Zr3Sb (space group I-4, no. 82), (101)-oriented surface, terminated by Zr over Sb by r²SCAN => work function 3.5 eV
In4IrNiBa2 (space group Amm2, no. 38), (100)-oriented surface, terminated by In over BaIr by r²SCAN => work function 3.6 eV
Hf2Ag (space group I4/mmm), (001) surface, ending in Ag over Hf by r²SCAN => work function 3.8 eV
CaPt3P (space group P4/nmm), (100) surface, ending in half a plane of CaPtP over 2 Pt by r²SCAN => work function 4.3 eV
Sc3SbSe2 (space group C2/c, no. 15), (13-3)-oriented surface, terminated by Sc3SbSe2 over Sc3SbSe2 by r²SCAN => work function 3.4 eV
EuFe4P12 (space group Im-3), (211) surface, ending in P over P and P by r²SCAN => work function 5.2 eV
Ba5Sr4In4 (space group I4/m), (100) surface, ending in BaSrIn over Ba by r²SCAN => work function 2.5 eV
Ag2Sr3 (space group R-3, no. 148), (0001)-oriented surface, terminated by Sr over 3 Sr by r²SCAN => work function 2.6 eV